DFT results

SnZrSc3 [P21/m] by r²SCAN -> log moment slope with log volume 1.02, hydrostatic bulk modulus 75.6 GPa
RuNi3Ca2P4 [P-4m2] by r²SCAN -> log moment slope with log volume 10.3, hydrostatic bulk modulus 128 GPa
Co10SnB3 [Fm-3m] by r²SCAN -> log moment slope with log volume 1.33, hydrostatic bulk modulus 227 GPa
CoNiCa2N2 [P42/mnm] by r²SCAN -> log moment slope with log volume 1.16, hydrostatic bulk modulus 107 GPa